* gas-phase reaction Ge2H6 + H2O → GeH3(OH) + GeH4: r2SCAN-D4//PBE0-D3(BJ) (remark: not checked against measurements) heat of reaction at 298 K (ΔH, negative if exothermic) 12.2 kJ mol⁻¹
* gas-phase reaction Si(OCH3)3(CH2CH2CH3) + Si(O)(OSiH3)3 → Si(OCH2)(OCH3)2(CH2CH2CH3) + Si(OH)(OSiH3)3, second reactant: a molecular model of a non-bridging oxygen, which is an Si-O radical; surface modeled: silica: ωB97M-V//ωB97X-D3(BJ) (remark: not checked against measurements) heat of reaction ΔH at 298 K -107.9 kJ mol⁻¹, free enthalpy of reaction Δ$_r$G at 100 °C and 1 bar -106.5 kJ mol⁻¹, free enthalpy of reaction Δ$_r$G at 200 °C and 1 bar -107.2 kJ mol⁻¹, free enthalpy of reaction Δ$_r$G at 300 °C and 1 bar -108.2 kJ mol⁻¹, free enthalpy of reaction Δ$_r$G at 400 °C and 1 bar -109.5 kJ mol⁻¹
* gas-phase reaction NbF5 + H2O → NbF4(OH) + HF: transition-state theory on ωB97M-V//PBE0-D3(BJ) (remark: not checked against measurements; the saddle lies below the separated products; the barrier from the reactants' complex may be much higher) log10 of the reaction frequency per molecule (s⁻¹) in 100 Pa of co-reactant at 200 °C 1.5, log10 of the reaction frequency per molecule (s⁻¹) in 100 Pa of co-reactant at 300 °C 1.7, log10 of the reaction frequency per molecule (s⁻¹) in 100 Pa of co-reactant at 400 °C 1.9
* amorphous SiO$_2$ surface at a coverage of 4.1 Si-CH$_3$ groups per nm², C atom (in a molecule with no bond to the surface; bonded to 3 H and Hf) of intact adsorbed Hf(MeCp)2Me(OMe), adsorbed at an areal density of 0.69/nm²: PBEsol ΔSCF on r2SCAN+rVV10 geometries (remark: its lab check passed, but had no case like this; one small patch, and a learned potential made the glass) C 1s XPS peak position on a binding-energy scale zeroed at the adsorbate-free surface's vacuum level and calibrated with one measured line 287.58 eV
* dissociation step *MoO$_2$(C$_2$H$_5$)F → *MoO$_2$F + *C$_2$H$_5$ on the (110) facet of Mo: RPBE//rev-vdW-DF2 (remark: this method puts whole depositions too far uphill) Δ$_r$E for separately adsorbed species -0.46 eV
* a-HfO$_2$ with a surface OH coverage of 6.7 per nm², bis(cyclopentadienyl)dimethylhafnium adsorbed on a full inhibitor layer of trimethoxy(propyl)silane (bound by Si(nPr)(OMe)3 + H* → SiC5H13O2* + CH4O; 2.5 per nm²), less one molecule per cell,, in-plane cell area 1.19 nm², pressure of the gas 10 Pa: transition-state theory on HSE06-D3(BJ)//r2SCAN+rVV10 (remark: not checked against measurements; one patch of a glass that a learned potential made; with estimated vibrations) log10(equilibrium coverage) of the molecularly adsorbed species at 250 °C, as a fraction of sites and with reactions neglected -3.7
* clean Si(001)-(2×1), reaction S (adatom) + Si (top layer) → S (top layer) + Si (adatom) (an adatom's exchange into the top layer), slab model with a 2.36 nm² lateral cell: r2SCAN+rVV10 (remark: not checked against measurements; a bare dimer is flat rather than buckled in some state; its electronic state is in doubt) E$_a$ 2.01 eV, backward reaction barrier 0.86 eV
* La-doped wurtzite AlN with La on 25% of cation sites, unstressed, one Al$_{36}$La$_{12}$N$_{48}$ SQS, uniform polarity inversion across the flat-layer hexagonal state: PBEsol (remark: not checked against measurements) ferroelectric switching energy barrier 267.0 meV per formula unit, ΔE(reversed − initial), same dopant site occupancy 16.9 meV per formula unit, spontaneous polarisation along c, taken as half the switched charge 114.7 μC/cm2
* an isolated pair of neutral Tc and Pt atoms, lowest electronic state found, spin-unrestricted: scalar-relativistic r2SCAN difference between the numbers of majority- and minority-spin electrons at 1.5 Å 1, difference between the numbers of majority- and minority-spin electrons at 1.6 Å 1, difference between the numbers of majority- and minority-spin electrons at 1.8 Å 5, difference between the numbers of majority- and minority-spin electrons at 2 Å 5, difference between the numbers of majority- and minority-spin electrons at 2.2 Å 5
* AlEt3 adsorbed on amorphous Al2O3 with 7.2 OH per nm², adsorbed without dissociation, 0.90/nm²: ωB97M-V//r2SCAN+rVV10 (remark: not checked against measurements; one small patch, and a learned potential made the glass; counts from the monomer, though the vapour can be largely dimers; the surface is metastable, as it has a lower form) ΔE$_{ads}$ (negative means binding) -2.03 eV
* clean Cu(111), surface Cu atom (bonded to 9 Cu, and to Cl and Mo of the adsorbate; 0.1 Å above the adsorbate-free surface's top heavy atom; one of 2 alike) beside the adsorbed product of the step MoCl5 → MoCl4* + Cl*, adsorbed at an areal density of 1.14/nm²: r2SCAN on r2SCAN+rVV10 geometries (remark: the product may have lower forms) Q$_{Bader}$ of Cu (ground state) 0.13 e, Bader charge of Cu with the core hole (hole charge included) 0.64 e
* CsCl-type IrAl(110) with 15.8 O atoms per nm², deposited at random and annealed, mean of 2 samples, 101 Å² surface cell: r2SCAN mean length of the Al–O bonds joining the added atoms to the substrate 1.78 Å, mean length of the Ir–O bonds joining the added atoms to the substrate 2.16 Å
* amorphous InGaZnO$_4$, Ga atom (bonded to 4 O at 1.80 to 1.88 Å) (the 3rd highest in coupling of 3 such), melt-quench model no. 3, without defects: LAK on r2SCAN geometries (remark: such values missed their lab check; a learned potential made the glass) ⁷¹Ga C_Q -12.9 MHz
* amorphous indium gallium zinc oxide with an atomic ratio of In:Ga:Zn = 2:1:1, O atom (neighbours Ga at 1.92 Å (which has 5 O), In at 2.05 Å (5 O), In at 2.16 Å (6 O); 2.69 Å from the defect) at interstitial H (charge -1; as H on metal; nearest metals Zn at 1.5 Å, Ga at 2.1 Å, In at 2.6 Å, In at 3.2 Å and Ga at 3.5 Å): r2SCAN (remark: not checked against measurements; a learned potential made the glass; usually not the lowest form at this charge; without the cell's charged background, about 0.2 eV higher per unit of positive charge; with the core hole its sign may differ) O 1s binding energy shift in the initial-state approximation, relative to the O mean in the pristine film -0.36 eV, initial-state oxygen 1s core-electron binding energy minus that of the same atom without the defect -0.31 eV
* SiMe3(NHSiMe3) adsorbed on bare Ir(111), coverage 0.98 per nm², reacted: split into Si2C4H13N (on Ir) and 2 × CH3 (on Ir), 2 Si-C bonds opened: rev-vdW-DF2 (remark: the same calculation in r2SCAN+rVV10 missed its lab check; other products may be lower) adsorption energy with surface reaction, referenced to the gas-phase molecule (exothermic negative) -1.10 eV
* the gas-phase dissociative ionization e⁻ + As(SiH3) → As⁺ + SiH3 + 2 e⁻: CCSD(T)//ωB97X-D3(BJ) (remark: not checked against measurements; an atom's spin-orbit lowering may be too small) thermochemical reaction threshold ΔE(0 K) 12.10 eV